At the PBEsol on HSE06 geometries level, an osmium dopant on a zirconium site (OsZr) in monoclinic O$_{2}$Zr (P2$_{1}$/c, No. 14) (q = -3, S = 1/2, approximately C1 symmetry) (remark: this charge is never the stable one) shows a sum of O atomic spin populations of 0.20 electrons, a sum of Os atomic spin populations of 0.82 electrons and a sum of Zr atomic spin populations of -0.03 electrons.